Simulation summary

second transition state in the aqueous oxidation of the Ge-Ge bond of GeH2F-GeH3 (a cluster model of germanium) by H2O2, 3 further explicit waters, etchant at 1 mol/L, multistep oxidation; at this point: 2 Ge-O bonds form, Ge-Ge breaks and O-O breaks; B3LYP-D4/C-PCM; Ge-Ge bond distance (bond to the leaving group) 2.541 Å; imag. freq. (abs. value) 502 cm^-1; incipient Ge–O bond length 3.180 Å; attack angle relative to the bond to the leaving group 96 degrees
second intermediate in the aqueous cleavage of the Ge-Ge bond of GeH2(GeH3)-GeH3 (a cluster model of germanium) by F⁻ with NH4⁺, 3 further explicit waters, etchant at 1 mol/L, its parts already together, direct path with no adduct; at this point: with the bond broken and a new group on the center; B3LYP-D4/C-PCM; Ge-Ge bond distance (bond to the leaving group) 5.724 Å
second intermediate in the aqueous cleavage of the Ge-Ge bond of Ge(GeH3)F2-GeH3 (a cluster model of germanium) by HF2⁻, 3 further explicit waters, etchant at 1 mol/L, associative path; at this point: with the bond broken and a new group on the center; B3LYP-D4/C-PCM; Ge-Ge bond distance (bond to the leaving group) 5.828 Å
intermediate in the aqueous oxidation of the Ge-Ge bond of Ge(GeH3)(OH)2-GeH3 (a cluster model of germanium) by peracetic acid with HF, 3 further explicit waters, etchant at 1 mol/L, its parts already together, multistep oxidation; at this point: adduct; B3LYP-D4/C-PCM; Ge-Ge bond distance (bond to the leaving group) 2.449 Å
second intermediate in the aqueous cleavage of the Ge-Ge bond of GeF3-GeH3 (a cluster model of germanium) by F⁻, 3 further explicit waters, etchant at 1 mol/L, associative path; at this point: adduct; B3LYP-D4/C-PCM; Ge-Ge bond distance (bond to the leaving group) 2.453 Å; d(Ge–O) of the new bond 2.183 Å; angle θ between the newly formed bond and the bond to the leaving group (LG) 91 degrees
first transition state in the aqueous cleavage of the Ge-Ge bond of GeH(GeH3)F-GeH3 (a cluster model of germanium) by HF, 3 further explicit waters, etchant at 1 mol/L, associative path; at this point: Ge-F forms and 2 H transfers; B3LYP-D4/C-PCM; Ge-Ge bond distance (bond to the leaving group) 2.435 Å; imag. freq. (abs. value) 366 cm^-1; incipient Ge–F bond length 2.330 Å; attack angle relative to the bond to the leaving group 82 degrees
third transition state in the aqueous cleavage of the Ge-Ge bond of Ge(SiH3)2(OH)-GeH3 (a cluster model of SiGe) by HF2⁻, 3 further explicit waters, etchant at 1 mol/L, direct path with no adduct; at this point: H transfer; B3LYP-D4/C-PCM; Ge-Ge bond distance (bond to the leaving group) 5.008 Å; imag. freq. (abs. value) 857 cm^-1
transition state in the aqueous oxidation of the Ge-Ge bond of GeH(GeH3)(OH)-GeH3 (a cluster model of germanium) by HO2⁻, 3 further explicit waters, etchant at 1 mol/L, one-step oxidation; at this point: 2 Ge-O bonds form, Ge-Ge breaks, O-O breaks and H transfer; B3LYP-D4/C-PCM; Ge-Ge bond distance (bond to the leaving group) 2.635 Å; imag. freq. (abs. value) 467 cm^-1; incipient Ge–O bond length 1.913 Å; attack angle relative to the bond to the leaving group 67 degrees
second intermediate in the aqueous cleavage of the Ge-Ge bond of Ge(GeH3)(OH)2-GeH3 (a cluster model of germanium) by HF, 3 further explicit waters, etchant at 1 mol/L, associative path; at this point: with the bond broken and a new group on the center; B3LYP-D4/C-PCM; Ge-Ge bond distance (bond to the leaving group) 4.198 Å; d(Ge–F) of the new bond 1.795 Å; angle θ between the newly formed bond and the bond to the leaving group (LG) 107 degrees
the second transition state in the aqueous cleavage of the Ge-Ge bond of Ge(GeH3)F2-GeH3 (a cluster model of germanium) by F⁻, 3 further explicit waters, etchant at 1 mol/L, associative path; at this point: Ge-O forms; B3LYP-D4/C-PCM; Ge-Ge bond distance (bond to the leaving group) 2.480 Å; imag. freq. (abs. value) 50 cm^-1; incipient Ge–O bond length 2.848 Å; attack angle relative to the bond to the leaving group 76 degrees
third transition state in the aqueous cleavage of the Ge-Ge bond of Ge(GeH3)F2-GeH3 (a cluster model of germanium) by F⁻, 3 further explicit waters, etchant at 1 mol/L, associative path; at this point: Ge-Ge breaks; B3LYP-D4/C-PCM; Ge-Ge bond distance (bond to the leaving group) 3.363 Å; imag. freq. (abs. value) 68 cm^-1
intermediate in the aqueous cleavage of the Ge-Ge bond of GeH(GeH3)2-GeH3 (a cluster model of germanium) by OH⁻, 3 further explicit waters, etchant at 1 mol/L, direct path with no adduct; at this point: with the bond broken and a new group on the center; B3LYP-D4/C-PCM; Ge-Ge bond distance (bond to the leaving group) 4.205 Å; d(Ge–O) of the new bond 1.852 Å; angle θ between the newly formed bond and the bond to the leaving group (LG) 50 degrees
first transition state in the aqueous cleavage of the Ge-Ge bond of Ge(GeH3)(SiH3)(OH)-GeH3 (a cluster model of SiGe) by OH⁻, 3 further explicit waters, etchant at 1 mol/L, associative path; at this point: Ge-O forms and H transfer; B3LYP-D4/C-PCM; Ge-Ge bond distance (bond to the leaving group) 2.441 Å; imag. freq. (abs. value) 802 cm^-1; incipient Ge–O bond length 2.765 Å; attack angle relative to the bond to the leaving group 78 degrees
fourth transition state in the aqueous cleavage of the Ge-Ge bond of GeHF2-GeH3 (a cluster model of germanium) by HF2⁻, 3 further explicit waters, etchant at 1 mol/L, associative path; at this point: 2 H transfers; B3LYP-D4/C-PCM; Ge-Ge bond distance (bond to the leaving group) 4.388 Å; imag. freq. (abs. value) 180 cm^-1
second transition state in the aqueous cleavage of the Ge-Ge bond of GeH2(GeH3)-GeH3 (a cluster model of germanium) by water (helped by H3PO4), 3 further explicit waters, etchant at 1 mol/L, direct path with no adduct; at this point: H transfer; B3LYP-D4/C-PCM; Ge-Ge bond distance (bond to the leaving group) 4.221 Å; imag. freq. (abs. value) 740 cm^-1
the transition state in the aqueous cleavage of the Ge-Ge bond of GeH2(GeH3)-GeH3 (a cluster model of germanium) by HF, 3 further explicit waters, etchant at 1 mol/L, direct path with no adduct; at this point: Ge-F forms, Ge-Ge breaks and 4 H transfers; B3LYP-D4/C-PCM; Ge-Ge bond distance (bond to the leaving group) 3.391 Å; imag. freq. (abs. value) 612 cm^-1; incipient Ge–F bond length 1.862 Å; attack angle relative to the bond to the leaving group 174 degrees
second transition state in the aqueous cleavage of the Ge-Ge bond of GeH2(GeH3)-GeH3 (a cluster model of germanium) by OH⁻ with N(CH3)4⁺, 3 further explicit waters, etchant at 1 mol/L, its parts already together, direct path with no adduct; at this point: H transfer; B3LYP-D4/C-PCM; Ge-Ge bond distance (bond to the leaving group) 4.204 Å; imag. freq. (abs. value) 1334 cm^-1
first intermediate in the aqueous cleavage of the Ge-Ge bond of Ge(GeH3)(OH)2-GeH3 (a cluster model of germanium) by OH⁻, 3 further explicit waters, etchant at 1 mol/L, associative path; at this point: adduct; B3LYP-D4/C-PCM; Ge-Ge bond distance (bond to the leaving group) 2.456 Å
second transition state in the aqueous oxidation of the Ge-Ge bond of Ge(GeH3)F2-GeH3 (a cluster model of germanium) by peracetic acid, 3 further explicit waters, etchant at 1 mol/L, multistep oxidation; at this point: Ge-O forms, Ge-Ge breaks and O-O breaks; B3LYP-D4/C-PCM; Ge-Ge bond distance (bond to the leaving group) 2.570 Å; imag. freq. (abs. value) 479 cm^-1
first intermediate in the aqueous cleavage of the Ge-Ge bond of GeH2(OH)-GeH3 (a cluster model of germanium) by OH⁻, 3 further explicit waters, etchant at 1 mol/L, associative path; at this point: adduct; B3LYP-D4/C-PCM; Ge-Ge bond distance (bond to the leaving group) 2.441 Å
intermediate in the aqueous oxidation of the Ge-Ge bond of Ge(GeH3)2F-GeH3 (a cluster model of germanium) by H2O2, 3 further explicit waters, etchant at 1 mol/L, multistep oxidation; at this point: adduct; B3LYP-D4/C-PCM; Ge-Ge bond distance (bond to the leaving group) 2.442 Å; d(Ge–O) of the new bond 2.175 Å; angle θ between the newly formed bond and the bond to the leaving group (LG) 89 degrees
intermediate in the aqueous oxidation of the Ge-Ge bond of Ge(OH)3-GeH3 (a cluster model of germanium) by peracetic acid, 3 further explicit waters, etchant at 1 mol/L, multistep oxidation; at this point: adduct; B3LYP-D4/C-PCM; Ge-Ge bond distance (bond to the leaving group) 2.447 Å
the transition state in the aqueous oxidation of the Ge-Ge bond of GeH2(GeH3)-GeH3 (a cluster model of germanium) by H2O2 with HCl, 3 further explicit waters, etchant at 1 mol/L, its parts already together, one-step oxidation; at this point: 2 Ge-O bonds form, Ge-Ge breaks, O-O breaks and H transfer; B3LYP-D4/C-PCM; Ge-Ge bond distance (bond to the leaving group) 2.577 Å; imag. freq. (abs. value) 588 cm^-1; incipient Ge–O bond length 2.623 Å; attack angle relative to the bond to the leaving group 55 degrees
first transition state in the aqueous oxidation of the Ge-Ge bond of GeH(GeH3)F-GeH3 (a cluster model of germanium) by peracetic acid, 3 further explicit waters, etchant at 1 mol/L, multistep oxidation; at this point: Ge-O forms and 2 H transfers; B3LYP-D4/C-PCM; Ge-Ge bond distance (bond to the leaving group) 2.438 Å; imag. freq. (abs. value) 515 cm^-1; incipient Ge–O bond length 2.284 Å; attack angle relative to the bond to the leaving group 87 degrees
second intermediate in the aqueous cleavage of the Ge-Ge bond of GeHF2-GeH3 (a cluster model of germanium) by HF, 3 further explicit waters, etchant at 1 mol/L, associative path; at this point: with the bond broken and a new group on the center; B3LYP-D4/C-PCM; Ge-Ge bond distance (bond to the leaving group) 4.059 Å
the first transition state in the aqueous cleavage of the Ge-Ge bond of Ge(SiH3)2(OH)-GeH3 (a cluster model of SiGe) by OH⁻, 3 further explicit waters, etchant at 1 mol/L, associative path; at this point: Ge-O forms and H transfer; B3LYP-D4/C-PCM; Ge-Ge bond distance (bond to the leaving group) 2.439 Å; imag. freq. (abs. value) 760 cm^-1; incipient Ge–O bond length 2.739 Å; attack angle relative to the bond to the leaving group 81 degrees
first transition state in the aqueous cleavage of the Ge-Ge bond of Ge(GeH3)3-GeH3 (a cluster model of germanium) by F⁻, 3 further explicit waters, etchant at 1 mol/L, direct path with no adduct; at this point: Ge-F forms and Ge-Ge breaks; B3LYP-D4/C-PCM; Ge-Ge bond distance (bond to the leaving group) 3.578 Å; imag. freq. (abs. value) 135 cm^-1; incipient Ge–F bond length 1.875 Å; attack angle relative to the bond to the leaving group 168 degrees
second intermediate in the aqueous cleavage of the Ge-Ge bond of Ge(GeH3)(SiH3)(OH)-GeH3 (a cluster model of SiGe) by HF2⁻, 3 further explicit waters, etchant at 1 mol/L, direct path with no adduct; at this point: with the bond broken and a new group on the center; B3LYP-D4/C-PCM; Ge-Ge bond distance (bond to the leaving group) 4.381 Å